Simulation summary

When Be4Ir4Ce (No. 137) is calculated with r²SCAN, the E_form is -0.7 eV/atom.
When Mg4BaGeAs2 (No. 194) is calculated with r2SCAN+rVV10, the E_form is -0.8 eV/atom.
We ran r²SCAN on Fe4Li2GeAs3 (No. 99) and found that its E_form is -0.2 eV/atom.
We ran r²SCAN on FeBa2KSe4 (No. 121) and found that its E_form is -1.5 eV/atom.